Calculated properties

InGaZnO<sub>4</sub> in the amorphous phase, O atom (bonded to 1 In and 2 Zn; 3.58 Å from the defect) at an O vacancy (charge 0; the missing O was bonded to 2 Ga and 2 Zn; nearest metals Ga at 1.4 Å, Zn at 1.6 Å, Zn at 2.3 Å, Ga at 2.4 Å and Zn at 3.5 Å)
functional: HSE06 on r2SCAN geometries
remark: such values missed their lab check; a learned potential made the glass
¹⁷O quadrupolar coupling constant C_Q: 4.90 MHz

a-SiO<sub>2</sub> (4.1 OH/nm²), band of the bend of OH bonded to Si (the higher in wavenumber of 2 such; one mode per cell) at the reacting site before the step O-H* + O-SiH3* → (O)2SiH2* + H2 (earlier: SiH3(NiPr2) binds at O-H and loses NiPr2 as HNiPr2), 1.5 nm² cell
functional: r2SCAN+rVV10
remark: not checked against measurements; one small patch, and a learned potential made the glass
absolute IR intensity A per cell (E-field perpendicular to the surface): 78 km/mol